Q: What does SevenNet-0 (machine-learned potential) give for OsP4 (space group C2221) (remark: without LO-TO splitting)?
A: The highest optical phonon frequency at Γ is 372 cm^-1.